Computed values

Rb2MgH2F2 [I4/mmm] by r2SCAN => calculated minimum direct band gap 3.99 eV
Sr2AlSiP [P21/m] by HSE06 => calculated minimum direct band gap 1.19 eV, calculated band gap including spin-orbit coupling 0.72 eV
Cs3RbMo2S8 [P-3m1] by HSE06 => calculated minimum direct band gap 2.65 eV, calculated band gap including spin-orbit coupling 2.59 eV
Sr3IrO6 [R-3] by HSE06 => calculated minimum direct band gap 2.24 eV
CsZn4SbO7 [P63mc] by HSE06 => calculated minimum direct band gap 2.77 eV, calculated band gap including spin-orbit coupling 2.74 eV, calculated lowest direct bandgap including spin-orbit interaction 2.75 eV
SrLaGaO4 [I4mm] by HSE06 => calculated minimum direct band gap 5.03 eV, calculated band gap including spin-orbit coupling 4.75 eV
C10H10Cl2N2O2 [P21] by HSE06 => calculated minimum direct band gap 3.13 eV, calculated band gap including spin-orbit coupling 3.13 eV
Sr2Co2O5 [P4/mmm] by HSE06 => calculated minimum direct band gap 2.53 eV